DFT results

Task: estimate the rev-vdW-DF2 result for Al(CH3CH(CH2)CH3)Br2 on the Al-terminated Al3Ti(110) surface.
Answer: shortest interfacial Al–Ti bond, adsorbate Al to surface Ti 2.80 Å, shortest bond from adsorbate Al to surface Al 2.98 Å, shortest interfacial Br–Al bond, adsorbate Br to surface Al 2.49 Å, d_max(Al-Br) within the adsorbate 2.66 Å, Al–C bond length in the adsorbate 2.00 Å and carbon–carbon bond length in the adsorbate 1.53 Å

Q: What does rev-vdW-DF2 give for Al(CH3)Cl on the γ-TiAl(110) surface terminated by Al?
A: The shortest interfacial Al–Ti bond, adsorbate Al to surface Ti is 2.66 Å, the shortest bond from adsorbate Al to surface Al is 2.86 Å, the shortest interfacial Cl–Al bond, adsorbate Cl to surface Al is 2.35 Å, the Al–C bond length in the adsorbate is 1.98 Å, the C–H bond length in the adsorbate is 1.10 Å and the Al–Cl bond length in the adsorbate is 2.44 Å.